Relaxed structures from a DFT study of a Si vacancy near the interface of HfO2/SiO2 on Si(110)

They can include metastable forms and reference structures, such as a clean host or a free molecule. Learned potentials proposed many of the starting structures, and made any amorphous part.

A periodic cell (H8Hf68O260Si243, charge +2), relaxed in HSE06:
579
Lattice="10.8885 11.549 0 -10.8885 11.549 0 -0.6497 0.8591 35.8661" pbc="T T T"
Si 2.389 5.854 0.188
Si 2.543 9.859 0.247
Si 2.394 17.393 0.188
Si -2.876 5.998 0.31
Si 1.166 7.91 0.328
Si -4.193 7.971 0.284
Si 6.71 7.973 0.297
Si -8.344 9.846 0.284
Si -3.003 10.035 0.348
Si -2.882 17.541 0.31
Si 1.167 19.447 0.342
Si 7.891 10.039 0.37
Si -4.147 15.504 0.384
Si 6.775 15.505 0.396
Si -4.405 11.928 0.536
Si -2.796 13.593 0.533
Si -8.326 13.673 0.497
Si 2.59 13.68 0.48
Si 1.099 3.94 0.565
Si 1.23 11.77 0.568
Si 6.494 11.932 0.557
Si 8.114 13.587 0.58
Si 1.106 15.481 0.555
Si -9.646 11.742 0.7
Si 3.919 5.963 2.1
Si 3.924 17.498 2.1
Si -5.6 7.9 2.209
Si 5.303 7.909 2.211
Si 3.879 9.794 2.233
Si -1.557 5.98 2.297
Si -0.174 7.916 2.294
Si -7.015 9.797 2.264
Si -1.567 9.851 2.273
Si -5.566 15.604 2.303
Si 5.356 15.602 2.308
Si -1.558 17.524 2.295
Si -0.177 19.467 2.305
Si -1.548 21.415 2.305
Si -5.721 11.748 2.42
Si 5.17 11.75 2.425
Si -1.455 13.641 2.428
Si -6.988 13.705 2.413
Si 3.925 13.721 2.397
Si -1.437 2.081 2.482
Si -0.205 4.052 2.472
Si -0.126 11.714 2.459
Si -0.201 15.6 2.457
Si -0.103 0.163 2.657
Si 2.577 5.987 4.118
Si 2.578 17.527 4.116
Si -2.89 5.985 4.228
Si -4.274 7.891 4.166
Si 1.177 7.891 4.216
Si 6.623 7.9 4.187
Si -8.355 9.794 4.237
Si -2.895 9.802 4.217
Si 2.557 9.79 4.203
Si 8.008 9.825 4.239
Si -4.246 11.728 4.244
Si -4.234 15.611 4.229
Si -2.891 17.545 4.223
Si 1.177 19.428 4.225
Si 1.197 4.092 4.326
Si 1.237 11.728 4.312
Si 6.632 11.729 4.264
Si 8.001 13.64 4.307
Si -8.387 13.694 4.307
Si -2.906 13.664 4.267
Si 2.528 13.701 4.276
Si 1.195 15.631 4.315
Si 6.669 15.603 4.26
Si -9.668 11.723 4.613
Si 3.898 5.981 6.088
Si -5.6 7.852 6.112
Si 5.264 7.891 6.099
Si -6.931 9.819 6.104
Si -1.533 9.805 6.147
Si 3.917 9.809 6.13
Si -6.925 13.671 6.121
Si 5.268 15.602 6.139
Si -1.545 17.523 6.148
Si 3.896 17.516 6.088
Si -0.175 19.436 6.145
Si -0.188 4.061 6.219
Si -1.542 5.988 6.15
Si -0.156 7.887 6.154
Si -5.576 11.742 6.171
Si -0.173 11.736 6.166
Si 5.26 11.742 6.155
Si -1.525 13.671 6.181
Si 3.916 13.678 6.161
Si -5.59 15.643 6.151
Si -0.175 15.611 6.223
Si -1.544 21.36 6.213
Si -1.529 2.111 6.262
Si 10.711 11.725 6.629
Si -2.909 5.973 8.048
Si -4.273 7.887 8.031
Si 6.564 7.858 8.036
Si 1.215 11.738 8.033
Si -2.909 17.533 8.049
Si 2.596 5.99 8.07
Si 1.209 7.91 8.066
Si -8.104 9.514 8.087
Si -2.904 9.799 8.07
Si 2.577 9.82 8.069
Si 7.909 9.774 8.065
Si -4.229 11.749 8.078
Si 6.602 11.746 8.069
Si -2.877 13.679 8.113
Si 2.565 13.672 8.079
Si 7.935 13.7 8.116
Si -8.086 14.014 8.088
Si -4.244 15.594 8.067
Si 1.187 15.581 8.147
Si 6.593 15.62 8.07
Si 2.589 17.476 8.067
Si 1.174 19.399 8.066
Si 1.155 4.093 8.152
Si -0.167 23.271 9.407
Si -1.476 2.091 9.939
Si -1.483 5.999 9.901
Si -5.639 7.851 9.934
Si -0.194 11.723 9.873
Si -1.487 17.532 9.906
Si -1.531 21.385 9.896
Si 3.896 5.932 10.048
Si -0.145 7.915 9.976
Si 5.225 7.885 9.96
Si -1.541 9.815 9.984
Si 3.887 9.822 10.037
Si 5.241 11.748 9.976
Si -5.59 11.751 9.981
Si -1.487 13.663 10.025
Si 3.871 13.681 10.029
Si -5.569 15.608 9.998
Si 5.285 15.57 10.013
Si 3.893 17.471 10.042
Si -0.164 19.462 9.98
Si -0.188 4.063 10.087
Si -6.959 9.838 10.086
Si -6.969 13.678 10.08
Si -0.168 15.614 10.082
Si -9.795 11.723 11.476
Si -2.808 5.99 11.784
Si -4.184 7.879 11.767
Si 6.714 7.89 11.751
Si 1.11 11.724 11.76
Si 6.658 11.765 11.829
Si -8.567 13.702 11.816
Si -4.034 15.559 11.806
Si 6.866 15.556 11.773
Si -2.816 17.546 11.789
Si 1.229 7.864 11.882
Si -8.415 9.845 11.946
Si -2.858 9.821 11.945
Si 8.049 9.845 11.879
Si -4.23 11.761 11.885
Si 8.118 13.58 11.921
Si 2.354 13.71 11.857
Si 1.231 19.399 11.869
Si 2.527 5.937 11.993
Si 2.507 9.838 11.976
Si -2.786 13.597 11.984
Si 2.534 17.477 11.994
Si 1.012 4.07 12.125
Si 1.017 15.611 12.134
Si -5.549 15.632 13.497
Si 5.389 15.627 13.51
Si -0.149 23.266 13.521
Si -5.778 11.974 13.617
Si 5.157 11.977 13.593
Si -7.096 13.877 13.569
Si 3.84 13.883 13.587
Si -5.514 8 13.651
Si 5.4 8.016 13.659
Si -6.82 9.903 13.722
Si 4.1 9.918 13.736
Si -0.145 11.708 13.706
Si -1.626 5.988 13.794
Si 4.077 6.009 13.784
Si -0.091 7.772 13.789
Si -1.632 17.533 13.794
Si 4.088 17.539 13.784
Si -0.103 19.317 13.768
Si -1.397 21.241 13.775
Si -1.406 9.681 13.853
Si -1.675 1.885 14.051
Si -0.471 3.978 14.134
Si -1.679 13.443 14.116
Si -0.463 15.536 14.147
O -9.674 11.902 14.486
O 1.221 11.863 14.662
H 5.876 12.235 14.84
H -2.626 6.185 14.879
O 6.372 8.344 14.932
O -4.528 8.357 14.905
H -5.084 12.236 14.878
H -2.623 17.756 14.882
O -7.648 14.345 15.077
O 3.308 14.325 15.11
O 0.825 7.781 15.177
O -5.289 15.466 15.154
O 5.648 15.49 15.171
O 0.793 19.322 15.17
O -2.145 20.933 15.21
O 3.514 5.479 15.265
O -2.146 9.319 15.281
O -7.05 9.588 15.328
O 8.266 12.986 15.339
O 3.533 17.01 15.267
O 3.868 9.695 15.355
O -2.662 13.025 15.387
O 0.21 4.214 15.632
O 0.235 15.782 15.636
Si -6.805 15.57 15.819
Si 4.129 15.569 15.836
Si -3.633 9.232 15.924
Si 7.285 9.245 15.914
O -4.045 10.797 16.076
O 6.846 10.799 16.099
Si -9.628 11.568 16.068
Si 1.25 11.524 16.233
O 0.436 21.732 16.183
O 0.433 10.134 16.347
Si 0.867 20.21 16.513
Si 0.922 8.607 16.558
Si -3.273 12.128 16.624
Si 7.639 12.134 16.606
O -8.173 11.364 16.726
Si -7.482 9.901 16.841
Si 3.445 9.897 16.883
O 2.698 11.335 16.901
O -10.335 12.71 16.905
O 0.506 12.68 17.009
Si -0.168 4.467 17.179
O 2.42 8.664 17.159
Si -0.131 16.054 17.181
O 2.341 20.268 17.17
O -1.529 5.337 17.335
O -3.753 8.492 17.33
O 7.221 8.493 17.319
O -1.485 16.935 17.342
O -6.858 15.448 17.398
O 4.065 15.461 17.417
O -4.352 12.961 17.517
O 6.571 12.992 17.493
O -2.096 11.637 17.616
O 8.816 11.653 17.601
O -0.144 19.699 17.631
O -0.047 8.018 17.672
O -0.473 3.112 17.991
O 1.011 5.235 17.97
O -0.46 14.713 18.009
O 1.063 16.82 17.954
O -6.426 9.938 18.057
O 4.523 9.91 18.084
Si 0.509 1.889 18.331
Si 0.483 13.476 18.392
O -3.854 5.894 18.628
O -3.835 17.447 18.612
Si -2.268 5.747 18.692
Si -2.249 17.306 18.697
O -8.941 13.844 18.963
O 1.936 13.865 18.996
O -1.913 7.326 19.121
Si -4.365 13.357 19.1
Si 6.525 13.369 19.083
Hf -4.041 7.94 19.179
Si -0.412 7.989 19.226
O -1.904 18.878 19.153
Hf -4.031 19.491 19.159
Si -0.425 19.588 19.199
O -3.588 14.729 19.319
O 7.31 14.733 19.328
Hf -7.232 15.26 19.33
Hf 3.654 15.27 19.342
Hf -1.758 11.129 19.482
Hf 9.118 11.145 19.475
O -0.07 0.963 19.562
Si 1.223 5.512 19.575
O -6.117 7.934 19.648
Si -6.671 9.508 19.627
Si 4.229 9.486 19.647
O -0.103 12.563 19.626
Si 1.257 17.128 19.558
O 4.781 7.914 19.656
O -5.871 13.603 19.739
O 5.017 13.616 19.722
O 2.808 5.542 19.784
O 7.713 9.636 19.845
O 2.84 17.136 19.795
O -3.16 9.627 19.854
O 7.267 12.172 19.934
O 0.616 18.587 19.898
O 0.568 6.954 19.971
O -0.507 9.429 19.953
O -3.602 12.175 19.953
O -0.525 21.008 19.961
O -1.904 4.996 20.077
O -8.152 9.819 20.129
O 2.74 9.806 20.121
O -1.904 16.534 20.074
O 0.569 15.979 20.448
O 0.554 4.34 20.455
O -5.874 16.347 20.482
O 5.012 16.336 20.504
Hf -3.901 4.558 20.723
O 5.239 10.139 20.718
O -5.635 10.166 20.67
Hf -3.899 16.105 20.715
O -4.196 6.732 21
Hf -9.282 13.006 21.047
O -4.178 18.279 20.992
Hf 1.619 12.999 21.064
O -7.891 14.491 21.101
O 3.003 14.495 21.114
Hf 4.507 6.656 21.423
Hf 4.481 18.205 21.411
O -1.846 11.287 21.514
O 9.032 11.309 21.511
Hf -3.97 10.775 21.581
Hf 6.918 10.774 21.581
O -7.722 12.035 21.784
O 3.184 12.03 21.79
Hf -0.797 4.665 21.915
Hf -0.792 16.222 21.913
O 3.1 7.973 22.015
O -10.174 11.202 21.975
O 0.728 11.198 21.977
Hf -6.302 13.65 21.971
Hf 4.596 13.657 21.974
O -4.503 14.618 22.05
O 3.084 19.525 22.016
O -1.347 7.459 22.095
Hf -8.406 10.002 22.141
Hf 2.495 9.997 22.139
O 6.394 14.614 22.055
O -1.332 19.005 22.085
Hf -0.891 9.438 22.227
Hf -0.894 20.994 22.218
O -2.815 5.041 22.509
O -2.811 16.588 22.509
O -3.107 9.217 22.57
O -5.232 12.006 22.617
O 5.669 12.014 22.622
O -3.097 20.763 22.555
O -1.442 2.89 22.699
O -1.437 14.441 22.687
O 1.015 2.152 22.807
O 3.41 5.582 22.78
Hf -3.158 7.132 22.806
O 1.018 13.707 22.807
O 3.398 17.138 22.783
Hf -3.142 18.682 22.798
O 0.955 8.784 22.934
O 0.946 20.34 22.942
O 0.527 5.555 22.963
O 0.518 17.107 22.983
O -5.288 7.403 23.093
O 5.617 7.4 23.092
Hf -0.751 12.435 23.232
Hf 10.138 12.435 23.24
Hf 1.787 6.978 23.442
Hf 1.777 18.534 23.451
O -7.132 14.443 23.703
O 3.76 14.449 23.705
Hf -3.312 14.461 23.742
O -7.1 10.021 23.753
O 3.794 10.019 23.756
Hf 7.574 14.458 23.755
O -1.103 10.496 23.883
O -2.655 12.538 23.867
O 8.238 12.538 23.895
O -1.112 22.044 23.88
O -4.907 16.236 24.445
O 5.978 16.238 24.448
Hf -6.872 16.391 24.522
Hf 4.013 16.398 24.523
Hf -6.009 8.492 24.62
Hf 4.889 8.49 24.619
O -4.605 10.121 24.634
O 6.293 10.122 24.629
Hf -5.916 11.677 24.574
Hf 4.978 11.676 24.574
O -2.56 6.728 24.748
Hf -8.978 13.845 24.727
Hf 1.914 13.848 24.727
O -2.552 18.293 24.748
O 3.341 7.107 24.821
O -4.833 13.42 24.8
O 6.053 13.423 24.81
O 3.331 18.659 24.829
O -10.688 12.699 25.007
O 0.202 12.704 24.999
O 2.095 4.275 25.26
O -7.753 12.331 25.252
O 3.14 12.334 25.25
O 2.094 15.828 25.261
O 0.692 6.796 25.351
Hf -2.611 10.526 25.417
Hf 8.285 10.541 25.424
O 0.685 18.357 25.364
O -2.936 15.072 25.639
O -2.94 3.524 25.65
Hf -3.745 5.448 26.013
O -5.03 7.087 25.999
O -1.193 9.197 25.991
Hf -3.734 16.998 26.005
O -5.024 18.633 25.996
O -1.174 20.774 26.012
Hf -1.086 7.322 26.111
Hf -1.088 18.893 26.123
O -1.986 12.017 26.463
O 8.902 12.027 26.485
O 3.898 5.411 26.65
O -6.388 9.227 26.592
O 4.506 9.224 26.587
O -5.639 11.803 26.635
O 5.253 11.803 26.635
Hf -4.44 13.898 26.742
O 3.896 16.961 26.653
Hf 1.76 5.675 26.797
Hf 6.452 13.894 26.755
Hf 1.757 17.226 26.799
O -9.285 13.601 26.884
O 1.605 13.603 26.877
Hf -0.092 12.072 27.044
O -3.525 9.854 27.088
O 7.364 9.855 27.088
Hf -10.98 12.074 27.061
O -6.472 14.11 27.213
O 4.419 14.107 27.223
O -2.3 6.131 27.322
O -2.3 17.687 27.322
O -9.152 10.837 27.378
O 1.736 10.836 27.369
Hf -7.636 12.352 27.408
Hf 3.252 12.353 27.405
O -4.653 15.827 27.401
O 6.233 15.825 27.412
Hf -6.438 7.338 27.462
Hf 4.457 7.334 27.457
O 0.152 4.678 27.575
O 2.445 7.541 27.6
O 0.146 16.234 27.576
O 2.439 19.09 27.612
Hf -5.182 10.207 27.911
Hf 5.707 10.205 27.91
O -0.126 7.42 27.978
O -0.136 18.982 27.995
Hf 1.121 9.041 28.267
Hf 1.119 20.596 28.284
Hf -6.482 15.738 28.426
Hf 4.402 15.74 28.429
O -0.412 1.763 28.495
O 2.468 4.558 28.47
O -0.488 10.46 28.494
O -4.043 13.179 28.509
O 6.857 13.176 28.522
O -0.418 13.311 28.475
O 2.462 16.106 28.47
O -0.473 22.027 28.53
Hf 1.046 3.055 28.698
Hf 1.039 14.603 28.691
O -5.568 8.512 28.943
O 5.327 8.507 28.937
Hf -1.116 5.677 28.975
O -6.601 11.437 29.015
O 4.285 11.436 29.01
Hf -1.121 17.233 28.981
O -5.981 17.615 29.032
O 4.9 17.619 29.036
O -8.252 13.384 29.267
O 2.63 13.385 29.262
O -2.618 4.609 29.729
O -2.821 11.305 29.691
O 8.075 11.3 29.715
O -2.639 16.186 29.741
Si -1.355 10.659 29.857
Si -1.344 22.214 29.893
Si -3.566 12.713 29.967
Si 7.324 12.706 29.981
O 0.206 4.347 30.142
O 1.748 8.958 30.074
O 0.189 15.887 30.137
O 1.753 20.525 30.09
O -6.215 14.846 30.336
O 4.676 14.849 30.336
O -1.634 9.2 30.394
O -1.614 20.746 30.413
O -1.17 6.751 30.641
Hf -5.538 7.239 30.639
Hf 5.36 7.235 30.632
Hf -6.783 12.688 30.587
Hf 4.103 12.69 30.579
O -2.553 13.756 30.642
O 8.337 13.739 30.676
O -1.162 18.297 30.654
O -0.443 11.508 30.883
O -4.858 12.466 30.898
O 6.025 12.46 30.901
O -0.45 23.053 30.944
O -3.674 7.589 31.025
O -3.666 19.143 31.025
Si -2.71 3.749 31.081
Si -2.721 15.305 31.08
Si -2.11 7.914 31.212
Si -2.102 19.461 31.223
O -6.899 8.405 31.413
O 3.989 8.394 31.394
Si 2.398 8.498 31.496
Si 2.398 20.064 31.514
O 0.444 2.335 31.676
Si 0.058 3.914 31.71
O 0.427 13.88 31.679
Si 0.046 15.46 31.709
Si -5.699 15.606 31.725
Si 5.197 15.61 31.723
O -6.047 17.154 31.711
O 4.835 17.155 31.714
O 1.783 7.064 31.935
O -4.104 15.453 31.895
O 6.794 15.472 31.885
O 1.778 18.63 31.945
O -1.492 4.1 32.117
O 3.292 11.802 32.136
Si -0.216 12.459 32.146
O -1.503 15.646 32.119
O -7.578 11.806 32.162
Si -11.08 12.475 32.186
O 1.103 4.676 32.679
O 1.995 9.533 32.659
O 1.098 16.229 32.665
O 1.998 21.101 32.679
O -1.917 8.301 32.775
O -6.47 14.688 32.848
O 4.448 14.682 32.85
O -1.919 19.845 32.788
O -1.606 12.656 32.949
O 9.344 12.703 33.034
Si 2.282 11.042 33.138
O 0.861 11.8 33.14
Si 1.288 6.208 33.193
Si -8.589 11.055 33.171
O -9.998 11.837 33.189
Si 1.286 17.757 33.193
O -0.173 6.624 33.719
O -0.173 18.168 33.726
Si -1.317 7.672 34.104
Si -1.32 19.212 34.115
O 2.273 6.41 34.493
Si -1.937 12.699 34.515
Si -6.551 14.619 34.467
Si 4.373 14.621 34.469
O 2.275 17.957 34.491
Si 8.96 12.683 34.585
O -8.137 10.94 34.747
O 2.748 10.935 34.707
O -2.47 6.886 34.923
O -2.729 11.335 34.917
O 8.117 11.328 34.903
O -2.758 14.037 34.944
O -2.472 18.418 34.927
H -5.751 8.79 34.967
O -0.649 8.832 35.021
H 5.158 8.822 34.974
O -5.864 13.253 35.025
O 5.048 13.253 35.036
O 8.168 14.043 34.997
O -8.09 14.601 34.971
O 2.831 14.628 34.958
O -5.805 15.965 35.001
O 5.135 15.958 35.002
O -0.653 20.369 35.038
H -0.505 4.618 35.304
O -0.532 12.801 35.267
H -0.494 16.159 35.291
O -0.597 1.134 35.467
